Calculated properties

revTPSS gives Fe2CoPb (F-43m) a magnetic moment of 1.45 μB per atom.